First-principles data

formula; symmetry; case; functional; remark; result
LaMg3; -; (0001) slab, slab thickness of about 8 Å; vdW-DF-cx; doubtful; E_vac − E_F 2.60 eV
Pd6Ba2SiAs; R-3m; neutral missing palladium atom, simulation box of 30 atoms; PBEsol; -; "average outward relaxation of the first-neighbor shell around the defect 0.067 angstrom; maximum host-atom displacement 0.281 angstrom"
CuKTe(11-20) slab; P63/mmc; 4.4 Å slab; HSE06; -; calculated E_g 2.79 eV
α-PbCl2-type manganese(II) fluoride(010) slab; -; 10.5 Å slab; r2SCAN; not the ground state; net magnetization 1.67 μB/atom
Pd6Ba2GeAs; R-3m; -; PBEsol; -; "unit-cell edge length a 6.654 angstrom; c-axis length 16.56 angstrom"
SnPt2MgSr(100) slab; I-4m2; 4.3 Å slab; r2SCAN; doubtful; density of states N(E) averaged over approximately E_F ± 0.2 eV 0.673 states/eV per atom
TaW2SnS8; Cm; -; r²SCAN+SOC; -; density of states N(E) averaged over approximately E_F ± 0.4 eV 0.256 states/eV per atom
rhombohedral nickel carbide; -; iridium substitutional on nickel, 1 out of 24; PBEsol; -; energy of substitution 0.61 eV